Calculated properties

crystal; symmetry; system; method; remark; result
Al7BN8; Cm; Br_N, ordered alloy, Wyckoff position 2a, neighbors: 1 B + 3 Al, mean distance 1.83 Å, elemental reservoirs; r2SCAN with HSE06 band edges; "a lower state may be missing; not converged with the cell's size; not checked against measurements"; "midgap formation energy 4.58 eV; stable charge state q at midgap E_F 2 e"
Aurivillius-phase strontium bismuth tantalum oxide; Cmc2_1; Cu_Bi, Δμ_i = 0 for all elements, relative to the elemental phases; r2SCAN with HSE06 band edges; not checked against measurements; "midgap formation energy 2.47 eV; stable charge state q at midgap E_F -1 e"
luzonite-type Ga3AlAs4; -; Cu_Ga, ordered structure, atoms exchanged with the bulk elements; DFT-HSE06; not checked against measurements; "midgap formation energy 1.69 eV; stable charge state q at midgap E_F -2 e; ΔE_f(q = 0) with the Fermi energy at the VBM 2.37 eV; ΔE_f(q = -1) with the Fermi energy at the VBM 2.65 eV; ΔE_f(q = -2) with the Fermi energy at the VBM 3.37 eV"
hafnium(IV) silicate; I4_1/amd; Fe_i, Δμ_i = 0 for all elements, relative to the elemental phases; DFT-HSE06; "a lower state may be missing; a hybrid suits this metal reservoir poorly; not checked against measurements"; "midgap formation energy 3.17 eV; stable charge state q at midgap E_F 2 e; ΔE_f(q = +3) with the Fermi energy at the VBM -5.58 eV; ΔE_f(q = +2) with the Fermi energy at the VBM -4.08 eV; ΔE_f(q = +1) with the Fermi energy at the VBM -0.25 eV; ΔE_f(q = 0) with the Fermi energy at the VBM 5.34 eV"
Ge4Se3S; P-1; O_Se, ordered alloy, Wyckoff site 2i with 3 Ge neighbors at an average distance of 2.56 Å, chemical potentials of the pure elements; rev-vdW-DF2 with HSE06 band edges; not checked against measurements; "midgap formation energy -1.35 eV; stable charge state q at midgap E_F 0.00 e"
InAl3P4; P-43m; Ru_In, ordered structure, atoms exchanged with the bulk elements; rev-vdW-DF2 with HSE06 band edges; not checked against measurements; "midgap formation energy 1.88 eV; stable charge state q at midgap E_F 1 e"
wurtzite cadmium monosulfide; P6_3mc; Au_i, Δμ_i = 0 for all elements, relative to the elemental phases; DFT-HSE06; "a lower state may be missing; not checked against measurements"; "midgap formation energy 1.17 eV; stable charge state q at midgap E_F 1 e; ΔE_f(q = +1) with the Fermi energy at the VBM 0.06 eV"
Ga3AlP4; P-43m; Ta_Al, ordered structure, atoms exchanged with the bulk elements; DFT-HSE06; "a hybrid suits this metal reservoir poorly; not checked against measurements"; "midgap formation energy 2.53 eV; stable charge state q at midgap E_F 0.00 e; ΔE_f(q = +2) with the Fermi energy at the VBM 1.17 eV; ΔE_f(q = +1) with the Fermi energy at the VBM 1.57 eV; ΔE_f(q = 0) with the Fermi energy at the VBM 2.53 eV"
tetragonal barium metatitanate; P4mm; Nb_Ti, Δμ_i = 0 for all elements, relative to the elemental phases; DFT-HSE06; "the perfect host is probably unstable at 0 K; a hybrid suits this metal reservoir poorly; not checked against measurements"; midgap formation energy -0.15 eV
hafnium zirconate; Cmmm; Ag_Hf, Δμ_i = 0 for all elements, relative to the elemental phases; DFT-HSE06; "a hybrid suits this metal reservoir poorly; not checked against measurements"; "midgap formation energy 10.86 eV; stable charge state q at midgap E_F -3 e; ΔE_f(q = +1) with the Fermi energy at the VBM 12.99 eV; ΔE_f(q = 0) with the Fermi energy at the VBM 13.74 eV; ΔE_f(q = -1) with the Fermi energy at the VBM 14.69 eV; ΔE_f(q = -2) with the Fermi energy at the VBM 16.34 eV"
GaAl3P4; P-43m; interstitial Co, an ordered alloy, with the pure elements as reservoirs; DFT-HSE06; "a lower state may be missing; a hybrid suits this metal reservoir poorly; not checked against measurements"; "midgap formation energy 0.80 eV; stable charge state q at midgap E_F 1 e; ΔE_f(q = +1) with the Fermi energy at the VBM -0.35 eV; ΔE_f(q = 0) with the Fermi energy at the VBM 1.73 eV"
rhombohedral bismuth telluride; -; Ir substitutional on Bi, atoms exchanged with reservoirs of the pure elements; r2SCAN+rVV10 with HSE06 band edges; not checked against measurements; "midgap formation energy 0.93 eV; stable charge state q at midgap E_F 0.00 e"
rhombohedral yttrium oxide fluoride; R-3m; Ag_i, Δμ_i = 0 for all elements, relative to the elemental phases; rev-vdW-DF2 with HSE06 band edges; "a lower state may be missing; not checked against measurements"; "midgap formation energy 4.19 eV; stable charge state q at midgap E_F 1 e"
Ga7AlAs8; F-43m; Sc_Ga, ordered-alloy host, defect on the 24g position with 4 As neighbours (mean distance 2.46 Å), pure elements as chemical-potential references, Δμ = 0; rev-vdW-DF2 with HSE06 band edges; not checked against measurements; "midgap formation energy -0.44 eV; stable charge state q at midgap E_F 0.00 e"
MgZnO2; Pmc2_1; Mo_Mg, ordered structure, atoms exchanged with the bulk elements; rev-vdW-DF2 with HSE06 band edges; "an unsure finite-size correction; not checked against measurements"; "midgap formation energy 2.96 eV; stable charge state q at midgap E_F 2 e"
galena (lead monosulfide); -; I_S, Δμ_i = 0 for all elements, relative to the elemental phases; DFT-HSE06; not checked against measurements; "midgap formation energy 0.56 eV; stable charge state q at midgap E_F 1 e; ΔE_f(q = +1) with the Fermi energy at the VBM 0.16 eV"
Ge4SeS3; P-1; Cl_S, ordered alloy, Wyckoff site 2i with 3 Ge neighbors at an average distance of 2.44 Å, chemical potentials of the pure elements; DFT-HSE06; not checked against measurements; "midgap formation energy 0.16 eV; stable charge state q at midgap E_F 1 e; ΔE_f(q = +1) with the Fermi energy at the VBM -0.66 eV; ΔE_f(q = -1) with the Fermi energy at the VBM 2.04 eV"
rhombohedral Bi2Se3; R-3m; Pd on Bi's site, with the pure elements as reservoirs; DFT-HSE06; "a hybrid suits this metal reservoir poorly; not checked against measurements"; "midgap formation energy 1.02 eV; stable charge state q at midgap E_F -1 e; ΔE_f(q = +1) with the Fermi energy at the VBM 0.76 eV; ΔE_f(q = 0) with the Fermi energy at the VBM 1.06 eV; ΔE_f(q = -1) with the Fermi energy at the VBM 1.44 eV"
rhombohedral lanthanum aluminium oxide; R-3c; Ge_Al, Δμ_i = 0 for all elements, relative to the elemental phases; DFT-HSE06; "a lower state may be missing; not checked against measurements"; "midgap formation energy 3.92 eV; stable charge state q at midgap E_F 1 e; ΔE_f(q = +1) with the Fermi energy at the VBM 1.18 eV; ΔE_f(q = -1) with the Fermi energy at the VBM 12.03 eV"
inverse spinel dizinc stannate; P4_122; P_Sn, Δμ_i = 0 for all elements, relative to the elemental phases; DFT-HSE06; not checked against measurements; "midgap formation energy -1.27 eV; stable charge state q at midgap E_F 1 e; ΔE_f(q = +1) with the Fermi energy at the VBM -2.92 eV"
cubic lanthanum sesquioxide; -; F_i, Δμ_i = 0 for all elements, relative to the elemental phases; rev-vdW-DF2 with HSE06 band edges; "a lower state may be missing; not checked against measurements"; "midgap formation energy -4.18 eV; stable charge state q at midgap E_F -1 e"
α-aluminium trifluoride; -; Mn_i, Δμ_i = 0 for all elements, relative to the elemental phases; rev-vdW-DF2 with HSE06 band edges; "a lower state may be missing; an unsure finite-size correction; not checked against measurements"; "midgap formation energy 1.68 eV; stable charge state q at midgap E_F 2 e"
Al4Sb3As; P-43m; C_Al, ordered structure, atoms exchanged with the bulk elements; r2SCAN+rVV10 with HSE06 band edges; not checked against measurements; "midgap formation energy 4.85 eV; stable charge state q at midgap E_F 1 e"
silicon carbodiimide nitride; Aea2; Fe_i, Δμ_i = 0 for all elements, relative to the elemental phases; r2SCAN with HSE06 band edges; "a lower state may be missing; not checked against measurements"; "midgap formation energy 2.73 eV; stable charge state q at midgap E_F 1 e"